Compound, Symmetry, Case, Theory, "Distance from the Pt atom to its nearest neighbour, O (charge +3) [Å]", Displacement of the Pt atom from the lattice site (charge +3) [Å], "Distance from the Pt atom to its nearest neighbour, O (charge -2) [Å]", Displacement of the Pt atom from the lattice site (charge -2) [Å], "Distance from the Pt atom to its nearest neighbour, O (charge -4) [Å]", Displacement of the Pt atom from the lattice site (charge -4) [Å]
ordered Hf0.5Zr0.5O2, #4, "Pt incorporated on the Zr sublattice, ordered phase of the alloy", r2SCAN meta-GGA, 1.93, 0.34, 1.98, 0.87, 2.03, 1.25